Task: estimate the PET-OMAD, Reuss's bound at 300 K (on a structure that the potential relaxed and DFT didn't) result for SrS3 (Pc).
Answer: K_R (300 K, MLIP) 31 GPa

Q: What does HSE06 hybrid DFT give for NdTaO4 (P21) (remark: 4f levels left out)?
A: The calculated energy band gap is 5.03 eV.

Q: What does r2SCAN, of the electrons alone give for brannerite-type ZnV2O6?
A: The birefringence magnitude is 0.313 and the RI is 2.372.

Q: What does DFT (PBEsol) give for SrPd2Al2 (I4/mmm)?
A: The E_f is -0.72 eV atom⁻¹.

Q: What does r2SCAN meta-GGA give for PbAcCuS3 (Cmcm)?
A: The E_f is -1.28 eV atom⁻¹.

Task: estimate the r2SCAN+rVV10 result for KMo4S8 (P-1).
Answer: net magnetization 0.00 μB/atom

Task: estimate the r2SCAN meta-GGA result for AgInGeSe4 (I-4) (remark: without LO-TO splitting).
Answer: maximum zone-center phonon frequency (no LO-TO splitting) 273 cm-1

Q: What does r2SCAN meta-GGA give for AlZr2SiTe2 (P-4m2)?
A: The room-temperature resistivity is 27.2 μΩ-cm.

Q: What does an independent-particle absorption spectrum (r2SCAN, shifted to HSE06's gap) give for YScO3 (R3c)?
A: The photon energy at α = 1 × 10⁴ cm⁻¹ is 6.31 eV, the high-frequency dielectric constant ε_∞ in the independent-particle approximation is 3.86, the difference in optical absorption threshold between polarizations is 0.03 eV, the absorption coefficient at 589 nm is 0.00 per μm, the birefringence (λ = 589 nm) is 0.055 and the calculated offset of the absorption edge above E_g is 0.04 eV.

Q: What does anisotropic Eliashberg theory in PBEsol give for BaPdPbBi (Cmcm)?
A: The T_c obtained by solving the anisotropic Eliashberg equations is 1.8 K.

Task: estimate the r2SCAN meta-GGA result for Mg3InAs3 (C2221).
Answer: E_f -0.59 eV atom⁻¹

Q: What does DFT (PBEsol) give for Li2PdGa (F-43m)?
A: The theoretical density is 5.81 g/cc and the N(E_F) is 0.36 per eV per atom.

Task: estimate the DFT (PBEsol) result for La3Si3F2 (Cmcm).
Answer: smallest principal plasma frequency 0.54 eV, largest principal plasma frequency 3.11 eV, r.m.s. velocity on the Fermi surface 3.15 10⁵ m/s, ρ_0λ 32.9 10⁻¹⁶ Ω m², ρ × λ (best axis) 18.3 10⁻¹⁶ Ω m² and ρλ figure of merit along the least favorable axis 439.4 10⁻¹⁶ Ω m²

Q: What does r2SCAN meta-GGA give for RbAcZr2O6 (Pmn21)?
A: The E_f is -3.45 eV atom⁻¹.

Task: estimate the Boltzmann equation in r2SCAN+rVV10 result for RbI2Br (Pnma) (temperature: 300).
Answer: κ_l,avg (300 K, phonon BTE, r2SCAN) 0.33 W/m-K, smallest eigenvalue of the κ_L tensor at room temperature (r2SCAN-BTE) 0.27 W/m-K and max-to-min anisotropy ratio of the phonon thermal conductivity at room temperature from r²SCAN BTE calculations 1.38

Task: estimate the r2SCAN meta-GGA result for ZrB (Cmcm).
Answer: theoretical density 6.26 g/cc, decomposition energy ΔE_d (compound minus competing phases) 68 meV per atom, atomization energy per atom 6.67 eV atom⁻¹ and N(E_F) 0.57 per eV per atom
In the lab, ZrB (cubic, Fm-3m) shows a density of 6.48 g/cm³ (theoretical density).